Calculated properties

Crystal; Method; Remark; Shortest interatomic distance to As at the equilibrium adsorption site (lowest in energy) [Å]; Height above the topmost atom of the clean surface at the most stable adsorption site [Å]; Bader charge in the most favourable adsorption site [e]; Absolute value of the Hirshfeld-projected spin moment on the adatom, most stable site [Bohr magnetons]
individual N atom on an uncovered InAs(110) substrate; r²SCAN+rVV10; the adatom is metastable, as it's lower once it enters or rearranges the surface; 1.78; 0.54; -1.12; 0.59